{"compound": "La2BaO4(001) slab", "space_group": "#62", "method": "G0W0 from r2SCAN, with the vacuum from r2SCAN", "electron affinity by G0W0 at the most stable face [eV]": 0.82, "ionisation energy by G0W0 at the most stable face [eV]": 5.84}
{"compound": "V4Ba3O13(100) slab", "space_group": "#15", "method": "G0W0 from r2SCAN, with the vacuum from r2SCAN", "electron affinity by G0W0 at the most stable face [eV]": 1.60, "ionisation energy by G0W0 at the most stable face [eV]": 7.07}
{"compound": "Al8SiO14", "space_group": "Pmc21", "system": "(100) surface", "method": "G0W0 from r2SCAN, with the vacuum from r2SCAN", "remark": "a learned potential puts a cut that couldn't be used 1.08 J/m² lower", "electron affinity by G0W0 at the most stable face [eV]": 1.75, "ionisation energy by G0W0 at the most stable face [eV]": 8.60}
{"compound": "Ga2MgGeN4(110) slab", "space_group": "#31", "method": "G0W0 from r2SCAN, with the vacuum from r2SCAN", "remark": "about 0.6 eV more on a face of like energy", "electron affinity by G0W0 at the most stable face [eV]": 2.56, "ionisation energy by G0W0 at the most stable face [eV]": 6.55}
{"compound": "forsterite (magnesium orthosilicate)", "space_group": "#62", "system": "(100) surface", "method": "G0W0 from r2SCAN, with the vacuum from r2SCAN", "electron affinity by G0W0 at the most stable face [eV]": -0.48, "ionisation energy by G0W0 at the most stable face [eV]": 7.93}
{"compound": "thallium(I) arsenate(10-10) slab", "space_group": "#173", "method": "G0W0 from r2SCAN, with the vacuum from r2SCAN", "electron affinity by G0W0 at the most stable face [eV]": 2.43, "ionisation energy by G0W0 at the most stable face [eV]": 6.65}
{"compound": "CdCa5O6(131) slab", "space_group": "#12", "method": "G0W0 from r2SCAN, with the vacuum from r2SCAN", "electron affinity by G0W0 at the most stable face [eV]": 0.46, "ionisation energy by G0W0 at the most stable face [eV]": 5.79}
{"compound": "rhombohedral Ca3SiO5", "space_group": "R3m", "system": "(11-20) surface", "method": "G0W0 from r2SCAN, with the vacuum from r2SCAN", "remark": "from the mean of two faces 1.0 eV apart; a learned potential puts a cut that couldn't be used 0.45 J/m² lower", "electron affinity by G0W0 at the most stable face [eV]": 0.63, "ionisation energy by G0W0 at the most stable face [eV]": 6.33}
{"compound": "Mg3ZnTe4", "space_group": "P-43m", "system": "(110) surface", "method": "band alignment in G0W0 (on r2SCAN's bands)", "electron affinity by G0W0 at the most stable face [eV]": 3.50}
{"compound": "ZnCa5O6(131) slab", "space_group": "#12", "method": "G0W0 from r2SCAN, with the vacuum from r2SCAN", "electron affinity by G0W0 at the most stable face [eV]": 0.10, "ionisation energy by G0W0 at the most stable face [eV]": 5.91}
{"compound": "Sr2GeO4", "space_group": "P21/c", "system": "(001) surface", "method": "G0W0 from r2SCAN, with the vacuum from r2SCAN", "remark": "about 1.2 eV more on a face of like energy", "electron affinity by G0W0 at the most stable face [eV]": -0.27, "ionisation energy by G0W0 at the most stable face [eV]": 6.23}
{"compound": "Nb2CaO4(010) slab", "space_group": "#57", "method": "G0W0 from r2SCAN, with the vacuum from r2SCAN", "electron affinity by G0W0 at the most stable face [eV]": 0.42, "ionisation energy by G0W0 at the most stable face [eV]": 2.51}